At the GGA-PBEsol level, Mg substituting for Al in hcp Al (P63/mmc) (1 in 48) shows a density of states within about 0.4 eV of the Fermi energy of 0.394 states/eV per atom.
According to r²SCAN, the point defect Pb_Cu in Cu3InO2 (R-3m) (16.7% Pb doping) (remark: doubtful) has a density of states within about 0.4 eV of the Fermi energy of 0.209 states/eV per atom.
At the GGA-PBEsol level, AlIn5Pt3 (P3m1) shows a density of states within about 0.4 eV of the Fermi energy of 0.393 states/eV per atom.
At the PBE+D3(BJ) level, the point defect P_S in MoTaS2Se2 (P-6m2) (-3% biaxial strain in the (0001) plane (indexed on the ordered cell), 1 in 8) (remark: doubtful) shows a density of states within about 0.4 eV of the Fermi energy of 0.513 states/eV per atom.
According to PBE+U, the point defect Bi_Ti (site 2 of 2) in Ti2LiO4 (Imm2) (1/10 substitution) has a density of states within about 0.4 eV of the Fermi energy of 0.147 states/eV per atom.
According to r²SCAN, the point defect V_Mo⁰ (site 1 of 2) in Mo2Ta2AsP3 (Cm) (supercell size: 24 atoms) has a density of states within about 0.4 eV of the Fermi energy of 0.323 states/eV per atom.
According to PBE+D3, SnAgLiSbAs (Pmm2) has a density of states within about 0.4 eV of the Fermi energy of 0.223 states/eV per atom and a ΔE_mix vs. P-4m2 LiAgSnSb2 and P-4m2 LiAgSnAs2 of 10.20 meV atom⁻¹.
According to LDA, the point defect W_Mo (site 2 of 2) in delta3-molybdenum mononitride (1/16 substitution) has a density of states within about 0.4 eV of the Fermi energy of 0.392 states/eV per atom.
According to r²SCAN, the point defect Ag_Ru in RuHf (Cmmm) ((110)-oriented, in-plane biaxial strain of -2%, 1 of 16 sites doped) has a density of states within about 0.4 eV of the Fermi energy of 0.306 states/eV per atom.
According to GGA-PBEsol, a neutral O vacancy in beta-MnO2 (P42/mnm) (24-atom cell) has a density of states within about 0.4 eV of the Fermi energy of 0.328 states/eV per atom, a spin polarization near the Fermi level of -4.07 %, a total spin magnetic moment of the cell of 0.123 μB and a highest spin magnetic moment among all atomic sites of 2.987 μB.
At the r²SCAN level, the point defect V_Ti⁰ in MoTi (Cmmm) (supercell size: 32 atoms) shows a density of states within about 0.4 eV of the Fermi energy of 1.028 states/eV per atom.
At the GGA-PBE level, Ga3InP2Sb2 (Cm) shows a density of states within about 0.4 eV of the Fermi energy of 0.038 states/eV per atom.
According to GGA-PBEsol, a neutral Be-on-Au antisite in AuBeSb (Cmc21) (24-atom cell) has a density of states within about 0.4 eV of the Fermi energy of 0.211 states/eV per atom.
According to GGA-PBEsol, the point defect Mn_Fe in L12 PtFe3 (8.33% Mn doping) has a density of states within about 0.4 eV of the Fermi energy of 1.245 states/eV per atom, a spin polarization near the Fermi level of -23.32 %, a total spin magnetic moment of the cell of 32.32 μB and a highest spin magnetic moment among all atomic sites of 2.910 μB.
According to GGA-PBEsol, the point defect V_Sb⁰ in BiLa4Sb (I4mm) (supercell size: 30 atoms) has a density of states within about 0.4 eV of the Fermi energy of 1.318 states/eV per atom.
According to r²SCAN, a neutral Nd-on-Rh antisite in NdRh2Si2 (I4/mmm) (25-atom cell) has a density of states within about 0.4 eV of the Fermi energy of 0.408 states/eV per atom.